NaSc(SO4)2 (C2/m) by r2SCAN+rVV10 => ΔEf -2.21 eV per atom
BiSc6O12 (R-3) by r2SCAN => elongation of the equilibrium crystal habit 1, equilibrium crystal shape (ECS) flatness 1.06, mean specific surface energy of the Wulff polyhedron 0.896 J m⁻², nanoparticle formation energy (size 5 nm) -3.057 eV per atom